DFT results

Mg$_{2}$SeTe in R3m, no. 160, (11-20) face, film 19.7 angstroms in thickness by HSE06 => computed minimum direct energy gap 2.931 eV
vanadium telluride V$_{5}$Te$_{4}$ in I4/m, no. 87 by MACE-MPA-0 (machine-learned potential) => cell volume per atom 20.8 A^3/atom
barium trisulfide (BaS$_{3}$) in Aea2, no. 41, (100) face, film 13.7 angstroms in thickness by HISS => ionization potential (IP) 5.26 eV
tetragonal perovskite potassium niobium oxide, $\mathrm{Eu_{K}}$, 16.7% Eu substitution by r2SCAN (remark: doubtful) => net μ$_{spin}$ per cell 6.733 Bohr magnetons, highest spin moment of any atom 6.703 Bohr magnetons
magnesium cadmium zinc sulfide MgCd$_{2}$Zn$_{2}$S$_{5}$ in Cm, no. 8 by r2SCAN+D4 => computed band gap 2.31 eV
Ta-Nb-Ru compound TaNb$_{3}$Ru$_{4}$ in P4/mmm, no. 123, (110) face, film 6.4 angstroms in thickness by PBEsol => surface energy 2.57 J m⁻²
Fe-Ir compound FeIr$_{5}$ in Cm, no. 8, (010) face, film 4.1 angstroms in thickness by r2SCAN => average nearest-neighbor distance 2.474 angstrom, film thickness measured between the outermost atomic centers 2.549 angstrom, smallest interatomic separation 2.390 angstrom
boron arsenide (BAs), (110) slab, thickness of about 12 Å, with substitution of the outermost As by Sb by PBEsol => mean density of states in a window of roughly ±0.2 eV centred on E$_{F}$ 0.067 states/eV per atom
RuI3 in P-31m, neutral I vacancy, 24-atom cell by r2SCAN+rVV10 => mean density of states in a window of roughly ±0.4 eV centred on E$_{F}$ 0.820 states/eV per atom, spin polarisation near the Fermi level -46.88 %, net μ$_{spin}$ per cell 4.968 Bohr magnetons, highest spin moment of any atom 0.593 Bohr magnetons
BrF$_{2}$Na in P6$_{3}$/mmc, no. 194, $\mathrm{I_{Br}}$, substituted fraction x = 1/8 by r2SCAN => energy of substitution -0.28 eV
Au$_{2}$Bi$_{2}$Ge in P-1, no. 2, (010) face, film 18.0 angstroms in thickness by vdW-DF3-opt1 => WF 4.32 eV
Mg-Y-Pt-Al compound Mg$_{3}$Y$_{3}$Pt$_{2}$Al in P-62m, no. 189, (10-10) face, film 19.3 angstroms in thickness by HISS+SOC => computed band gap 0.00 eV